{"formula": "gaseous SbFBr", "case": "name: bromofluoroantimony", "xc": "G0W0@ωB97X-D3(BJ)//ωB97X-D3(BJ)", "remark": "not checked against measurements", "binding energy of occupied level 1 (counted from the highest, with levels of like energy grouped) [eV]": 8.5, "binding energy of occupied level 2 (counted from the highest, with levels of like energy grouped) [eV]": 11.1, "binding energy of occupied level 3 (counted from the highest, with levels of like energy grouped) [eV]": 11.2, "binding energy of occupied level 4 (counted from the highest, with levels of like energy grouped) [eV]": 11.5, "binding energy of occupied level 5 (counted from the highest, with levels of like energy grouped) [eV]": 11.6, "binding energy of occupied level 6 (counted from the highest, with levels of like energy grouped) [eV]": 11.7}
{"formula": "gaseous BMe2(NH3)", "case": "name: amminedimethylboron", "xc": "G0W0@ωB97X-D3(BJ)//ωB97X-D3(BJ)", "remark": "not checked against measurements", "binding energy of occupied level 1 (counted from the highest, with levels of like energy grouped) [eV]": 5.5, "binding energy of occupied level 2 (counted from the highest, with levels of like energy grouped) [eV]": 10.5, "binding energy of occupied level 3 (counted from the highest, with levels of like energy grouped) [eV]": 11.7, "binding energy of occupied level 4 (counted from the highest, with levels of like energy grouped) [eV]": 12.9, "binding energy of occupied level 5 (counted from the highest, with levels of like energy grouped) [eV]": 13.3, "binding energy of occupied level 6 (counted from the highest, with levels of like energy grouped) [eV]": 13.7}
{"formula": "gaseous PdCp(allyl)", "case": "name: (allyl)(cyclopentadienyl)palladium", "xc": "G0W0@ωB97X-D3(BJ)//ωB97X-D3(BJ)", "remark": "not checked against measurements", "binding energy of occupied level 1 (counted from the highest, with levels of like energy grouped) [eV]": 7.1, "binding energy of occupied level 2 (counted from the highest, with levels of like energy grouped) [eV]": 8.1, "binding energy of occupied level 3 (counted from the highest, with levels of like energy grouped) [eV]": 9.0, "binding energy of occupied level 4 (counted from the highest, with levels of like energy grouped) [eV]": 9.3, "binding energy of occupied level 5 (counted from the highest, with levels of like energy grouped) [eV]": 9.8, "binding energy of occupied level 6 (counted from the highest, with levels of like energy grouped) [eV]": 10.3}
{"formula": "gaseous RuH(PF3)", "case": "name: hydrido(trifluorophosphine)ruthenium", "xc": "G0W0@ωB97X-D3(BJ)//ωB97X-D3(BJ)", "remark": "not checked against measurements", "binding energy of occupied level 1 (counted from the highest, with levels of like energy grouped) [eV]": 7.9, "binding energy of occupied level 2 (counted from the highest, with levels of like energy grouped) [eV]": 8.4, "binding energy of occupied level 3 (counted from the highest, with levels of like energy grouped) [eV]": 8.5, "binding energy of occupied level 4 (counted from the highest, with levels of like energy grouped) [eV]": 8.8, "binding energy of occupied level 5 (counted from the highest, with levels of like energy grouped) [eV]": 9.3, "binding energy of occupied level 6 (counted from the highest, with levels of like energy grouped) [eV]": 11.4}